## orthorhombic As$_{3}$MoNi$_{3}$ (Pbcm, orthorhombic)
r2SCAN+rVV10 results
density ρ: 8.24 g cm⁻³
E$_{hull}$ (compound itself excluded from the hull): 191 meV atom⁻¹
cohesive energy: 4.41 eV/atom
DOS at the Fermi level: 0.37 per eV per atom

## rhombohedral Al$_{2}$C$_{3}$Nb (R3m, rhombohedral)
r2SCAN+rVV10 results
density ρ: 4.49 g cm⁻³
E$_{hull}$ (compound itself excluded from the hull): 96 meV atom⁻¹
cohesive energy: 6.49 eV/atom
DOS at the Fermi level: 0.14 per eV per atom

## orthorhombic Ge$_{2}$SnZr (Cmcm, orthorhombic)
DFT (r2SCAN) results
density ρ: 7.06 g cm⁻³
E$_{hull}$ (compound itself excluded from the hull): 107 meV atom⁻¹
cohesive energy: 4.54 eV/atom
DOS at the Fermi level: 0.26 per eV per atom

## monoclinic strontium iron tungstate
r2SCAN+U results
density ρ: 6.69 g cm⁻³
E$_{hull}$ (compound itself excluded from the hull): -20 meV atom⁻¹

## hexagonal CNTa$_{2}$ (P6$_{3}$/mmc, hexagonal)
DFT (r2SCAN) results
density ρ: 14.51 g cm⁻³
E$_{hull}$ (compound itself excluded from the hull): 116 meV atom⁻¹
cohesive energy: 7.99 eV/atom
DOS at the Fermi level: 0.25 per eV per atom

## monoclinic AlLaS$_{5}$Si (P2$_{1}$/c, monoclinic)
r2SCAN+rVV10 results
density ρ: 3.16 g cm⁻³
E$_{hull}$ (compound itself excluded from the hull): 54 meV atom⁻¹
cohesive energy: 4.97 eV/atom

## monoclinic O$_{4}$SrTa$_{3}$ (C2/m, monoclinic)
DFT (r2SCAN) results
density ρ: 9.95 g cm⁻³
E$_{hull}$ (compound itself excluded from the hull): 66 meV atom⁻¹
cohesive energy: 7.14 eV/atom
DOS at the Fermi level: 0.30 per eV per atom

## tetragonal La$_{3}$Li$_{4}$O$_{18}$SrV$_{6}$ (P4/mmm, tetragonal)
DFT (r2SCAN) results
density ρ: 5.33 g cm⁻³
E$_{hull}$ (compound itself excluded from the hull): 67 meV atom⁻¹
cohesive energy: 6.01 eV/atom
DOS at the Fermi level: 0.30 per eV per atom

## orthorhombic NiRb$_{2}$Se$_{3}$ (Pnma, orthorhombic)
DFT (r2SCAN) results
density ρ: 4.31 g cm⁻³
E$_{hull}$ (compound itself excluded from the hull): 4 meV atom⁻¹
cohesive energy: 3.18 eV/atom

## trigonal GeMn$_{2}$Se$_{6}$Ta (P312, trigonal)
r2SCAN+rVV10 results
density ρ: 5.50 g cm⁻³
E$_{hull}$ (compound itself excluded from the hull): 87 meV atom⁻¹
cohesive energy: 4.21 eV/atom
DOS at the Fermi level: 0.14 per eV per atom

## triclinic Rh$_{2}$SeSi$_{2}$ (P$\bar{1}$, triclinic)
r2SCAN+rVV10 results
density ρ: 6.47 g cm⁻³
E$_{hull}$ (compound itself excluded from the hull): 82 meV atom⁻¹
cohesive energy: 5.46 eV/atom
DOS at the Fermi level: 0.25 per eV per atom

## orthorhombic B$_{2}$Fe$_{2}$Mn (Cmmm, orthorhombic)
DFT (r2SCAN) results
density ρ: 6.82 g cm⁻³
E$_{hull}$ (compound itself excluded from the hull): 79 meV atom⁻¹
cohesive energy: 5.24 eV/atom
DOS at the Fermi level: 0.25 per eV per atom

## YMo5 (P21/c)
DFT (r2SCAN) results
density ρ: 8.68 g cm⁻³
E$_{hull}$ (compound itself excluded from the hull): 55 meV atom⁻¹
cohesive energy: 5.32 eV/atom
DOS at the Fermi level: 0.69 per eV per atom

## orthorhombic Ag$_{2}$Mg$_{3}$W$_{5}$ (Imma, orthorhombic)
DFT (r2SCAN) results
density ρ: 11.91 g cm⁻³
E$_{hull}$ (compound itself excluded from the hull): 71 meV atom⁻¹
cohesive energy: 5.09 eV/atom
DOS at the Fermi level: 0.34 per eV per atom

## α-PbO2-type magnesium fluoride, spin polarisation off
r2SCAN+rVV10 results
density ρ: 3.26 g cm⁻³
cohesive energy: 5.06 eV/atom
lab value: MgF2 (P42/mnm): density 3.18 g/cm³ (Irtran 1), cohesive energy 1471 kJ/mol (atomization energy of the solid, per formula unit)

## monoclinic AlBeMgN$_{4}$Nb (Pc, monoclinic)
DFT (r2SCAN) results
density ρ: 3.95 g cm⁻³
E$_{hull}$ (compound itself excluded from the hull): 77 meV atom⁻¹
cohesive energy: 5.58 eV/atom

## AlGe₅Bi₂ (Pmm2)
r2SCAN+rVV10 results
density ρ: 6.97 g cm⁻³
E$_{hull}$ (compound itself excluded from the hull): 63 meV atom⁻¹
cohesive energy: 3.58 eV/atom
DOS at the Fermi level: 0.21 per eV per atom

## triclinic O$_{6}$RuV$_{2}$ (P$\bar{1}$, triclinic)
r2SCAN+U results
density ρ: 4.69 g cm⁻³
E$_{hull}$ (compound itself excluded from the hull): 215 meV atom⁻¹

## monoclinic AsKO$_{5}$Tc (C2/c, monoclinic)
DFT (r2SCAN) results
density ρ: 4.56 g cm⁻³
E$_{hull}$ (compound itself excluded from the hull): 51 meV atom⁻¹
cohesive energy: 4.68 eV/atom

## monoclinic Sn$_{2}$TiW (P2$_{1}$/m, monoclinic)
DFT (r2SCAN) results
density ρ: 9.55 g cm⁻³
E$_{hull}$ (compound itself excluded from the hull): 376 meV atom⁻¹
cohesive energy: 4.61 eV/atom
DOS at the Fermi level: 0.44 per eV per atom

## monoclinic GaO$_{4}$Sc$_{2}$ (P2$_{1}$/c, monoclinic)
DFT (r2SCAN) results
density ρ: 4.28 g cm⁻³
E$_{hull}$ (compound itself excluded from the hull): 100 meV atom⁻¹
cohesive energy: 6.34 eV/atom

## cubic CuMg$_{3}$NiV (F$\bar{4}$3m, cubic)
DFT (r2SCAN) results
density ρ: 4.20 g cm⁻³
E$_{hull}$ (compound itself excluded from the hull): 73 meV atom⁻¹
cohesive energy: 3.11 eV/atom
DOS at the Fermi level: 0.34 per eV per atom

## monoclinic O$_{7}$RuTi$_{2}$ (P2$_{1}$/c, monoclinic)
r2SCAN+rVV10 results
density ρ: 4.85 g cm⁻³
E$_{hull}$ (compound itself excluded from the hull): 68 meV atom⁻¹
cohesive energy: 5.99 eV/atom
DOS at the Fermi level: 0.14 per eV per atom

## HfNi4As4 (P21/m)
r2SCAN+rVV10 results
density ρ: 9.05 g cm⁻³
E$_{hull}$ (compound itself excluded from the hull): 118 meV atom⁻¹
cohesive energy: 4.69 eV/atom
DOS at the Fermi level: 0.46 per eV per atom